Calculated properties

compound & symmetry & case & functional & remark & principal ²⁷Al hyperfine coupling of smallest magnitude [MHz] & aluminum-27 A-tensor principal value ranked second by magnitude [MHz] & ²⁷Al principal hyperfine constant A$_{ii}$ (largest in magnitude) [MHz] \\
\hline
wurtzite AlN & - & C atom occupying a N lattice site paired with a C atom occupying a N lattice site, charge +1, spin 1/2, about Cs symmetry, nucleus: Al with 3 N at 1.87 to 1.90 Å and 1 C at 2.04 Å, 2.04 Å from the atom with the most spin, mean of 2 alike & HSE06 hybrid DFT & this charge is never the stable one; the isotropic part lacks core polarization & 56.9 & 57.8 & 87.6 \\
alpha-Al2O3 & R-3c & Au on Al's site, charge 0, spin 1, about C3 symmetry, nucleus: Al with 6 O at 1.86 to 2.00 Å, 2.74 Å from the atom with the most spin & HSE06 hybrid DFT & the isotropic part lacks core polarization & -3.39 & -4.86 & -4.86 \\
monoclinic ZrO$_{2}$ & - & F atom occupying an O lattice site paired with an Al atom occupying a Zr lattice site, charge +1, spin 1/2, on the O site with 3 Zr at a mean 2.09 Å, about C1 symmetry, nucleus: Al with 5 O at 1.85 to 1.98 Å, part of the defect, 2.93 Å from the atom with the most spin & HSE06 hybrid DFT & a lower, rearranged state exists; the isotropic part lacks core polarization & -4.44 & -5.55 & -6.09 \\
β-Ga2O3 & C2/m & Al on Ga's site next to Mg on Ga's site, charge 0, spin 1/2, on the Ga site with 6 O at a mean 2.00 Å and the Ga site with 6 O at a mean 2.00 Å, about C1 symmetry, nucleus: Al with 6 O at 1.88 to 2.00 Å, part of the defect, 2.0 Å from the atom with the most spin & HSE06 hybrid DFT & the isotropic part lacks core polarization & -13.8 & -16.9 & -17.0 \\